At the r²SCAN+rVV10 level, C30H24N6 (P-1) shows an effective electron mass in the a direction of 1.4 m0 and an electron effective mass at 16° from the normal to the ab plane of 34 m0.
At the DFT-r2SCAN level, Al$_4$Au$_3$Ca$_2$Pd (P$\bar{4}$m2) shows a stiffness coefficient c$_{11}$ of 123 GPa, a stiffness coefficient c$_{12}$ of 50.8 GPa, a stiffness coefficient c$_{13}$ of 88.5 GPa, a stiffness coefficient c$_{33}$ of 118 GPa, a stiffness coefficient c$_{44}$ of 31.9 GPa and a stiffness coefficient c$_{66}$ of 23.6 GPa.
According to DFT-r2SCAN, AlB$_2$Sc$_2$ (Cmmm) has a reflectivity for light of wavelength 450 nm of 46 %, a reflectivity for light of wavelength 550 nm of 45 %, a reflectivity for light of wavelength 633 nm of 44 % and a reflectivity for light of wavelength 650 nm of 44 %.
According to r²SCAN+U, Cu$_2$FeO$_6$Sb (P1) has an E above hull of 88 meV per atom, a crystal density of 6.27 g/cm^3 and a ΔH$_f$ (incl. SOC) of -1.262 eV per atom.
According to r²SCAN+rVV10, Rh$_2$TaTe$_6$ (C2/m) has an ε″ (interband, 3 eV) of 12 and an ε″ (interband, 5 eV) of 6.7.
According to r²SCAN+rVV10, Cr$_2$MnTe$_6$ (C2/m) has a number of electrons in occupied 5p states per Te atom of 4.3 and an occupied Te 5p band center relative to the Fermi level of -2.63 eV.
According to DFT-r2SCAN, Ge$_2$LaPt$_5$ (Immm) has a closest Pt–Ge contact distance of 2.41 Å and a closest La–Ge contact distance of 3.20 Å.
According to r²SCAN+rVV10, Bi$_6$PbS$_{10}$ (R$\bar{3}$m) has a mean Bader atomic volume of lead of 23.7 Å3, a mean Bader atomic volume of bismuth of 22.4 Å3 and a mean Bader atomic volume of sulfur of 28.6 Å3.
According to DFT-r2SCAN, NbVIr2 (P4/mmm) has a maximum spin moment within an atomic sphere of 0.82 μB.
At the DFT-r2SCAN level, Co$_2$PdZr$_2$ (P4/mbm) shows a V$_{zz}$ at the Zr nucleus of 4.23 ×10²¹ V/m², an EFG asymmetry parameter η at the Zr site of 0.09, an absolute value of eQV_zz/h at the zirconium nucleus of 18.0 MHz, a highest pure quadrupole resonance frequency of zirconium of 5.39 MHz, a V$_{zz}$ at the Co nucleus of 4.23 ×10²¹ V/m² and an EFG asymmetry parameter η at the Co site of 0.33.
According to r²SCAN+rVV10, InGa2Se4 (P-42m) has a number of electrons in occupied 5s states per In atom of 1.2, an occupied In 5s band center relative to the Fermi level of -6.84 eV, a number of electrons in occupied 5p states per In atom of 1.5, a number of electrons in occupied 4s states per Ga atom of 1.1, an occupied Ga 4s band center relative to the Fermi level of -8.34 eV and a number of electrons in occupied 4p states per Ga atom of 1.6.
According to DFT-r2SCAN, Cd$_3$Ce (Fm$\bar{3}$m) has a Fermi-level density of states of 0.47 per eV per atom.
At the DFT-HSE06 level, Sr2HfRuO6 (Fm-3m) shows a computed minimum direct band gap of 1.74 eV.
At the DFT-r2SCAN level, InScTiZr (P4/nmm) shows a mean Bader atomic volume of scandium of 14.8 Å3, a mean Bader atomic volume of zirconium of 24.4 Å3, a mean Bader atomic volume of titanium of 15.7 Å3 and a mean Bader atomic volume of indium of 30.1 Å3.
According to DFT-r2SCAN, SrBiO(BO3) (P21/c) has an E above hull of 0.0 meV per atom, a cohesive energy of the solid of 5.50 eV per atom, a crystal density of 6.12 g/cm^3 and a ΔH$_f$ (incl. SOC) of -2.346 eV per atom.
At the DFT-HSE06 level, CuF$_8$Hg$_2$Ni (P$\bar{1}$) shows a magnitude of the largest Ni magnetic moment within atomic spheres of 1.75 μB and a magnitude of the largest Cu magnetic moment within atomic spheres of 0.81 μB.